Simulation summary

r²SCAN+rVV10 with HSE06 band edges gives P4/nmm NaMgAs(001) on P63/mmc MoTe2(0001) a band offset VBM(NaMgAs) − VBM(MoTe2) of 0.816 eV and a band offset CBM(NaMgAs) − CBM(MoTe2) of 1.36 eV.